{"formula": "Ti₃ZrBi₂P₂", "sg": "P6̄m2", "case": "P3m1 ordering, 23% unlike pairs", "xc": "HSE06 hybrid DFT", "remark": "doubtful: it includes the strain energy of another functional's geometry", "energy of formation [eV per atom]": -0.9}
{"formula": "BaSn₂Te₃", "sg": "P3̄m1", "case": "P3̄m1 ordering, 17% unlike pairs", "xc": "HSE06 hybrid DFT", "energy of formation [eV per atom]": -0.8}
{"formula": "LaRuIrAsP", "sg": "C222", "xc": "DFT-LDA", "remark": "doubtful: it includes the strain energy of another functional's geometry", "energy of formation [eV per atom]": -0.9}
{"formula": "Ga₄NP₂As", "sg": "Pm", "xc": "PET-OMAD-S (machine-learned potential)", "energy of formation [eV per atom]": -0.3}
{"formula": "ScW5", "sg": "C2/m", "xc": "MACE-MPA-0 (machine-learned potential)", "energy of formation [eV per atom]": 0.1}
{"formula": "ordered Zn₀.₇₅Hg₀.₂₅Se", "sg": "Fmm2", "case": "atomic ordering with Amm2 symmetry", "xc": "HSE06 hybrid DFT", "energy of formation [eV per atom]": -0.7}
{"formula": "IrC₆N₆H₃", "sg": "P3̄1m", "xc": "r2SCAN meta-GGA", "energy of formation [eV per atom]": 0.2}
{"formula": "MgHg₂S₃", "sg": "Cm", "xc": "r2SCAN meta-GGA", "energy of formation [eV per atom]": -0.7}